Simulation summary

Compound; Case; Theory; Remark; E(heaped or upright) − E(flat-lying) [eV]
Mo3 supported on trimethylsilylated α-cristobalite SiO2(101) with OSiMe3 and OH surface densities of 2.4 and 2.4 nm⁻², respectively; before reaction with the surface; r2SCAN+rVV10; "this method missed its lab check; may include a change of the surface itself; an atom lies within the surface; the two forms lie at unlike depths, so it's no preference of shape; rests on an intact structure that is metastable against reacting with the surface"; -0.38